Ru (space group P63/mmc), randomly placed S atoms on Ru sites, 12.0 per 100 lattice sites, atoms at rest, averaged over directions by r2SCAN + Kubo-Greenwood on PBEsol geometries (remark: many defects may have changed form on relaxing) -> residual resistivity ρ0 74.2 uOhm cm, concentration-normalised residual resistivity of the defects 6.2 μΩ cm per % of sites